DFT results

At the r2SCAN meta-GGA level, Pb substituting for Sc in a sheet of Sc2Se3 (1 in 14) (remark: doubtful) shows an electron affinity (EA) of 6.2 eV.
At the HSE06 hybrid DFT level, a (0 1 0) slab of As4Ga4InSb (Cm, no. 8) (8.2-Å-thick slab) shows an electron affinity (EA) of 3.7 eV.
At the r2SCAN meta-GGA level, a (1 1 0) slab of Al5FeRu4 (P4/mmm, no. 123) (6.3-Å-thick slab) shows a net magnetic moment μ of 0.4 Bohr magnetons per atom.
According to r2SCAN meta-GGA, Cu3NbS3Se (R3m, no. 160) has a length of lattice vector a of 7.885 Å and a c-axis lattice parameter of 9.411 Å.
According to DFT-LDA, an antimony dopant on a tin site (Sb_Sn) in a sheet of GeSe4Sn (sublattice concentration 1/4) (remark: doubtful) has a WF of 5.7 eV.
According to HSE06 hybrid DFT, a (11-20) slab of CsHSe (R3m, no. 160) (14.0-Å-thick slab) has a calculated band-gap energy of 3.7 eV.
According to BEEF-vdW, a (1 1 0) slab of Co2Pt (I4/mmm, no. 139) (5.6-Å-thick slab) has a WF of 5.2 eV.
At the HSE06 hybrid DFT level, a (0001) film of Ta2Nb5 (about 13 Å thick ({111} on the underlying cubic axes), with Ti for the outermost Ta) shows a calculated band-gap energy of 0.0 eV.
According to WC, the (111) surface of Rb2NbCl6 (Fm-3m) (5.7 Å film) has a DOS within ~0.2 eV of EF of 1.283 states/eV per atom.
According to r2SCAN+rVV10, a lutetium dopant on a magnesium site (Lu_Mg) in geikielite (MgO3Ti) (sublattice concentration 1/8) has a net magnetic moment of the simulation cell (spin only) of 1 μ_B and a largest local spin magnetic moment μ_spin of 0.384 μ_B.
At the OFR2 level, Ag2HgLa4Sn (Pmmm, no. 47) shows a V/N of 28 Å³ per atom.
At the r2SCAN meta-GGA level, BaAuGa2 (Cmcm) shows an E_f of -0.6 eV atom⁻¹.
At the SevenNet-0 (machine-learned potential) level, AgBi2F8 (C2/m, no. 12) shows a bulk modulus B0 of 34 GPa.
At the HSE06 hybrid DFT level, As substituting for Mg in bridgmanite (MgSiO3) (Pnma) (1 in 8) shows a calculated largest energy gap near the Fermi level of 2.669 eV, a calculated highest occupied to lowest unoccupied eigenvalue gap of 2.382 eV, a net magnetic moment of the simulation cell (spin only) of 1 μ_B and a largest local spin magnetic moment μ_spin of 0.287 μ_B. In the lab, undoped MgSiO3 (enstatite, Pbca) shows a band gap of 8.8 eV (300 K, normal-incidence specular reflectance).
At the DFT (PBEsol) level, Pd4RhZn5 (P4/mmm, no. 123) (remark: without LO-TO splitting) shows a highest-frequency Γ mode without LO–TO splitting of 220 cm⁻¹.
According to r2SCAN meta-GGA, a gold dopant on a zinc site (Au_Zn) (site 2 of 2) in black P2Zn (sublattice concentration 1/16) has a length of lattice vector a of 8.876 Å, a lattice constant b of 7.275 Å, a c-axis lattice parameter of 7.471 Å, an average bond length at the dopant site (4 nearest neighbors) of 2.425 Å and a volume change per atom of 0.126 %.
At the PET-OMat-S (machine-learned potential) level, GaMg3 (Cmcm, no. 63) shows a V/N of 21 Å³ per atom.
At the rVV10 level, a neutral Zr vacancy (site 2 of 2) in Hf3Zr2Se6Te4 (P3m1) (45-atom cell, from the pure elements) (remark: doubtful) shows a formation energy of 4.3 eV.
According to SevenNet-l3i5 (machine-learned potential), SrTiSn3 (P63/mmc) has a lowest zone-centre optic mode frequency (negative when imaginary) of 35.94 cm⁻¹.
According to PET-OMat-S (machine-learned potential), La2Sc3 (R-3m, no. 166) has a c44 of 24.73 GPa, a ν_VRH of 0.235, a longitudinal sound velocity vl (polycrystalline) of 3.732 km s⁻¹, a polycrystalline shear wave velocity of 2.197 km s⁻¹ and a θD from elastic constants of 236.1 K.
According to DFT (PBEsol), LaPt2Y (Amm2, no. 38) has a lowest zone-centre optic mode frequency (negative when imaginary) of 66.96 cm⁻¹.
At the r2SCAN+SOC level, the (010) surface of Ga2BP3 (Cm) (5.4 Å film) (remark: doubtful: it includes the strain energy of another functional's geometry) shows an E_surf of 1.0 J/m2.
According to r2SCAN+rVV10, a (3 1 1) slab of Rh3Sc (Pm-3m, no. 221) (5.8-Å-thick slab) has a DOS within ~0.2 eV of EF of 1.071 states/eV per atom.
According to v2-sregTM, In3Pt2 (P-3m1, no. 164) has a DOS within ~0.2 eV of EF of 0.236 states/eV per atom.